In4SbAs3 (No. 215) was studied in r2SCAN+rVV10, where its theoretical density equals 5.63 g/cm3, its formation energy with respect to competing phases equals 18 meV atom⁻¹ and its atomization energy per atom equals 3.12 eV/atom.
Co5SiB2 (No. 140) was studied in r²SCAN (remark: the magnetic order is undecided), where its net spin moment equals 0.69 μB/atom.